DFT results

| compound | space group | case | functional | DOS within ~0.4 eV of E$_{F}$ [states/eV per atom] |
|---|---|---|---|---|
| NiPS | Pca2$_{1}$ | neutral Ni monovacancy ($\mathrm{V_{Ni}}$), 24-atom host supercell | HSE06 | 0.341 |